At the r²SCAN-L level, NiSnBi (R-3m) (remark: doubtful: it includes the strain energy of another functional's geometry) shows a formation energy from the elements of -0.04 eV per atom.

At the hybrid DFT (HSE06) level, hexagonal SnFe₂La (P6₃/mmc) (remark: doubtful: it includes the strain energy of another functional's geometry) shows a formation energy from the elements of 0.04 eV per atom.